Simulation summary

SiMe3(OH) adsorbed on Si(100)-(2×1), with one Cl on each dimer atom, adsorbed without dissociation, 0.85/nm² by HSE06-D3//r2SCAN+rVV10 (remark: not checked against measurements) -> adsorption energy (negative if bound) -0.35 eV
beta-ZrSi (space group Cmcm) by RPBE (remark: not checked against measurements) -> ballistic conductance per area (across the (001) plane) 0.339 ×10¹⁵ S/m², ballistic conductance per area (across the (100) plane) 0.298 ×10¹⁵ S/m², ballistic conductance per area (across the (010) plane) 0.293 ×10¹⁵ S/m², ballistic conductance per area (across the (110) plane) 0.304 ×10¹⁵ S/m², ballistic conductance per area (across the (101) plane) 0.297 ×10¹⁵ S/m², ballistic conductance per area (across the (011) plane) 0.342 ×10¹⁵ S/m²
single adsorbed Ru atom on Ru(0001) surface-alloyed with Sb to 25% of the top layer by PBEsol (remark: functionals disagree on its spin; the added element's arrangement is assumed) -> distance to the nearest Ru atom (at the easiest hop's saddle) 2.23 Å, height above the clean surface's outermost atom (at the easiest hop's saddle) 1.48 Å, Bader charge (at the easiest hop's saddle) -0.13 e, magnitude of its Hirshfeld spin moment (at the easiest hop's saddle) 0.00 μB
gaseous CoCp(CO)(SMe2) by r2SCAN-D4//PBE0-D3(BJ) (remark: a ground state's spin is unsure) -> energy of the triplet relative to the singlet 55.4 kJ/mol